Computed values

HfO₂(1̄11) (monoclinic, fluorinated, F coverage 18.3 nm⁻²), N atom (bonded to 2 C and Ta, and to Hf of the surface; N-C 1.48 to 1.49 Å, N-Ta 2.26 Å, N-surface Hf 2.28 Å) of intact adsorbed Ta(NMe2)5, surface concentration Γ = 0.76 nm⁻²
functional: r²SCAN+rVV10
remark: the surface is metastable, as it has a lower form; a bond of the surface opens
height z (z = 0 at the top heavy atom of the adsorbate-free surface): 2.1 Å

pristine (0001) facet of β-phase Si₃N₄, Cl atom (bonded to Si; Cl-Si 2.20 Å) of intact adsorbed Si2Cl6, surface concentration Γ = 0.67 nm⁻²
functional: r²SCAN+rVV10
remark: the surface is metastable, as it has a lower form; partly dissociated, with a bond stretched by over 18%; at best metastable, as a reacted form is lower
height z (z = 0 at the top heavy atom of the adsorbate-free surface): 3.5 Å